formula, symmetry, case, method, remark, result
Zr5S2, P-1, "neutral point defect Zr_S, 28-site supercell", HSE, -, density of electronic states g(E) within roughly 0.4 eV on either side of the Fermi level 0.563 states/eV per atom
In2CdSe4, I4_1/amd, "point defect Pb_In, on 1 of 8 sublattice sites", HSE, doubtful: it includes the strain energy of another functional's geometry, substitution energy E_sub 1.36 eV
AlPd2Pt, Fmmm, "neutral point defect Al_Pd (12-fold site), 32-atom simulation cell, with respect to the elemental phases", HSE, doubtful: it includes the strain energy of another functional's geometry, E_f -1.48 eV
Ti3Co2Cu, P4/mmm, "(110) surface, 6.3 Å film", DFT-LDA, -, calculated bandgap 0.00 eV
Al4Pt7Sn, Cm, middle dopant pair, r²SCAN, -, lattice constant a 10.97 Å; b-axis lattice constant 8.004 Å; c 9.908 Å; minimum distance between the two tin atoms 3.808 Å
Sn2Ti2TaSe10, C2/m, -, rVV10, -, density of electronic states g(E) within roughly 0.4 eV on either side of the Fermi level 0.406 states/eV per atom; shear modulus (VRH average) 18.52 GPa; Young's modulus E in the Hill approximation 47.78 GPa; isotropic Poisson ratio (VRH) 0.290
La3YPo4, Pm-3m, -, PET-MAD-S 1.6 (machine-learned potential), doubtful: the cell and its end members may not have kept one structure, "E_mix (ref. LaPo and YPo, both Fm-3m) 8.801 meV atom⁻¹"
Mn3Ir5, Cmmm, "Co substituting for Mn (next to 10 Ir and 2 Mn), 1 in 12", r²SCAN, -, substitution energy E_sub 1.16 eV
Al2W3Ti3C4, P3m1, -, PET-OMat-S (machine-learned potential), -, shear modulus (VRH average) 112.6 GPa; Young's modulus E in the Hill approximation 281.1 GPa; elastic stiffness coefficient c11 315.7 GPa; elastic stiffness coefficient c12 87.38 GPa; elastic stiffness coefficient c13 139.9 GPa; elastic stiffness coefficient c33 318.9 GPa
Zr2IrPtSi2, Pmn21, -, HSE, doubtful: it includes the strain energy of another functional's geometry, formation enthalpy -1.31 eV/atom
Sr6N2BiSb, Fm-3m, -, r²SCAN, -, conduction-band effective mass 0.22 m_0
FeCa4O5(100) surface, I4/m, 7.3 Å thin film, PBEsol+DMFT, -, calculated bandgap 2.06 eV